Calculated properties

r2SCAN with semicore states predicts that an O atom (bonded to 2 In and 1 Ga at 1.95 to 2.07 Å) in low-density amorphous InGaZnO4 (5.24 g/cm³) (defect-free, quenched sample 6) (remark: such values missed their lab check; a learned potential made the glass) has a ¹⁷O NMR quadrupolar coupling parameter C_Q of 5.45 MHz.